Formula, Symmetry, Functional, Effective mass of electrons [m0]
C22H20CoN6O10, P-1, r2SCAN+rVV10, 2.50
SrLaSi4N7, P63mc, r2SCAN meta-GGA, 0.45
NaMoP2O7, P21/c, r2SCAN+U, 2.60
C14H32B2MnO18, P-1, r2SCAN+rVV10, 3.30
Ba2ZnH6, Fm-3m, r2SCAN meta-GGA, 0.39
C8H6EuNO8, P-1, r2SCAN+rVV10, 15.00
MgFeSn2O6, P1, r2SCAN+U, 0.31
Ca4Sn3GeN8, R-3m, r2SCAN meta-GGA, 0.23
Ba2HCl2F, P4/nmm, r2SCAN meta-GGA, 0.66
SnSb4Te7, P-3m1, r2SCAN+rVV10, 0.24
Tl3NpSb2Te6, C2/m, r2SCAN+rVV10, 0.21
C19H18O3, P-1, r2SCAN+rVV10, 15.00
BaSi2O5, Pnma, r2SCAN meta-GGA, 0.50
Rb2RhAgH6, P-3m1, r2SCAN meta-GGA, 0.81
KLi2As, Pmmn, r2SCAN meta-GGA, 0.29
C13H11ClF3NO2, P-1, r2SCAN+rVV10, 19.00
C14H17N3, P-1, r2SCAN+rVV10, 7.50
K3(S2O7)(HSO4), P21/c, r2SCAN meta-GGA, 0.62
Ba2Cu4USe6, P21/c, r2SCAN meta-GGA, 3.50
Cs2UBr5Cl, I4mm, r2SCAN+U, 10.00
C42H18F8O4, P-1, r2SCAN+rVV10, 7.00
C6H2NF5, Cc, r2SCAN+rVV10, 0.64
Ag3Br2F, Cmc21, r2SCAN meta-GGA, 0.27
Cs2ZrAg2Po4, C222, r2SCAN+rVV10, 0.70